Computed values

Within r²SCAN+rVV10, the etch step *Al + *OH + HCl(g) + H2O(g) → *Al-Cl + H2O(g) + H2O(g) (HCl turning OH into H2O, with H2O as the proton's relay) on hydroxylated (1-102) surface of α-Al2O3, with terminal and bridging OH at 4.1 and 4.1 nm⁻² respectively (periodic slab with a lateral area of 1.22 nm²) (remark: the path is probably at a poor site) is found to have a ΔZPE of reaction (isolated reactants to isolated products) of 0.05 eV.

Within r²SCAN+rVV10, the ligand transfer F* + HCOOH → HCOO* + HF, which hands HCOO to a top Zn atom (originally bonded to 5 F) on (110) surface of ZnF2 (lateral cell area of 1.65 nm²) (remark: the product has a lower form) is found to have a ΔZPE of reaction (separated reactants → separated products) of -0.08 eV.

Within r²SCAN+rVV10, the etch step F(g) → F (on its neighbour Si), with none of the surface's bonds parted, though Ge-Si is stretched to 3.0 Å (the first reaction of F• near the Si-Si back bond of (*GeF)(*Si)2SiF) on Si0.5Ge0.5(100)-(2×1), with one F on each dimer atom (near the site: one Si atom starts bonded to Si at 2.35, Ge at 2.39, Ge at 2.40, Ge at 2.40 Å, 1.22 nm² cell) (remark: its electronic state is in doubt; one random arrangement of the alloy) is found to have a ZPE(product) − ZPE(separated reactants) of 0.05 eV.

The reaction Ga-O + H2O → Ga-OH + H-O of one molecule with one Ga-O bond in amorphous InGaZnO4 (at one 1.87 Å bond picked as typical, with the attacked Ga bonded to 5 O, and the leaving O to 1 Ga, 2 Zn and 1 In at angles of 103°, 106° and 131° to the bond) was studied in r²SCAN+rVV10 (remark: a learned potential made the glass; other bonds change too; the attacked bond doesn't fully break), where its change in zero-point energy on reaction (from the free molecule and the empty glass) equals 0.09 eV.

The reaction GeH4(g) + H* → GeH3* + H2(g) (exchange with a surface group; the molecule's H atom bonds to the surface group's H atom, and the rest of the molecule stays on the surface) at a surface N adatom on H-covered AlN(0001)-2×2 with N adatoms (1.00 nm² cell) was studied in r²SCAN+rVV10 (remark: other bonds change too; the product isn't quite the equation's), where its ΔZPE of reaction (separated reactants → separated products) equals -0.18 eV.

Within r²SCAN+rVV10, the etch step (*Ge)Ge(OH)3 + HF(g) → *GeH + GeF(OH)3(g) (HF breaking the last Ge-Ge back bond; once the site has reacted with 2 H2O) on Ge(100)-(2×1), with one H on each dimer atom (1.28 nm² cell) (remark: may include the relief of strain in an etched pit) is found to have a ΔZPE of reaction (isolated reactants to isolated products) of -0.03 eV.

Within r²SCAN+rVV10, the ligand transfer F* + Si(CH3)4 → CH3* + SiF(CH3)3, which hands CH3 to a top Sn atom (originally bonded to 5 O and 1 F) on fluorinated rutile SnO2(110) (9.3 F/nm²) (lateral cell area of 1.29 nm²) (remark: sensitive to the slab's thickness; the product has a lower form) is found to have a ΔZPE of reaction (separated reactants → separated products) of 0.02 eV.

Within r²SCAN+rVV10, the reaction Br* + H* → HBr(g) (recombinative desorption) at the two atoms of one dimer (Ge-Br and Sn-H) on 2×1-reconstructed Ge(001), otherwise H-terminated (2.56 nm² slab cell) is found to have a zero-point energy correction to the reaction energy to the separated products of -0.04 eV.